DFT results

| Crystal | Case | Theory | Remark | Dissociation energy at 0 K [eV] |
|---|---|---|---|---|
| gas-phase dissociation Rh(NMe2)2⁻ → Rh(NMe2) + NMe2⁻ | - | ωB97M-V//ωB97X-D3(BJ) | not checked against measurements; a ground state's spin is unsure; spin-contaminated | 3.09 |
| gas-phase dissociation Ir(C5Me5)(cod)⁺ → Ir(C5Me5) + cod⁺ | cod: 1,5-cyclooctadiene | ωB97M-V//ωB97X-D3(BJ) | not checked against measurements; a ground state's spin is unsure | 7.53 |
| gas-phase bond cleavage in BFI⁻ yielding BF + I⁻ | - | ωB97M-V//ωB97X-D3(BJ) | not checked against measurements | 0.27 |
| gas-phase dissociation Rh(hfac)(C2H4)⁺ → Rh(hfac)⁺ + C2H4 | hfac: hexafluoroacetylacetonato | ωB97M-V//ωB97X-D3(BJ) | not checked against measurements | 1.92 |
| gas-phase reaction SnO(OH)<sub>2</sub>⁻ → Sn(OH)<sub>2</sub>⁻ + O | - | ωB97M-V//ωB97X-D3(BJ) | not checked against measurements | 3.98 |
| the gas-phase dissociation MoCl4(NCMe)2⁺ → MoCl3(NCMe)2 + Cl⁺ | NCMe: acetonitrile | ωB97M-V//ωB97X-D3(BJ) | not checked against measurements | 8.24 |
| the gas-phase dissociation MnCp(NH2)⁻ → Mn(NH2) + Cp⁻ | - | ωB97M-V//ωB97X-D3(BJ) | not checked against measurements; a ground state's spin is unsure | 1.95 |
| gas-phase fragmentation of the RuF₂Cl⁻ anion to Cl⁻ and neutral RuF₂ | - | ωB97M-V//ωB97X-D3(BJ) | not checked against measurements | 2.03 |
| the gas-phase dissociation Sb(OH)2⁺ → Sb(OH) + OH⁺ | - | ωB97M-V//ωB97X-D3(BJ) | not checked against measurements | 8.96 |
| gas-phase dissociation TaCl2(OEt)⁻ → TaCl(OEt)⁻ + Cl | - | ωB97M-V//ωB97X-D3(BJ) | not checked against measurements; a ground state's spin is unsure | 4.61 |
| gas-phase bond cleavage in ZrO(OH)⁻ yielding Zr(OH) + O⁻ | - | ωB97M-V//ωB97X-D3(BJ) | not checked against measurements | 7.27 |
| removal of a neutral CO fragment from Mo(C<sub>6</sub>H<sub>6</sub>)(CO)<sub>3</sub>⁺ in vacuum to leave Mo(C<sub>6</sub>H<sub>6</sub>)(CO)<sub>2</sub>⁺ | - | ωB97M-V//ωB97X-D3(BJ) | not checked against measurements; far from the other functionals | 1.71 |
| gas-phase dissociation HfH(NMe2)2⁺ → HfH(NMe2) + NMe2⁺ | - | ωB97M-V//ωB97X-D3(BJ) | not checked against measurements; the spin-orbit correction may lower a closed shell slightly too much; a ground state's spin is unsure; the ion is taken intact, though it has a lower isomer | 7.04 |
| gas-phase dissociation SiMe3(NCO)⁺ → SiMe3 + NCO⁺ | - | ωB97M-V//ωB97X-D3(BJ) | not checked against measurements | 7.43 |
| gas-phase dissociation V(SiH3)Cl3⁺ (rearranged) → VCl3 + SiH3⁺ | - | ωB97M-V//ωB97X-D3(BJ) | not checked against measurements | 1.94 |
| gas-phase dissociation ZnH(iPr)⁺ → Zn(iPr) + H⁺ | - | ωB97M-V//ωB97X-D3(BJ) | not checked against measurements | 8.42 |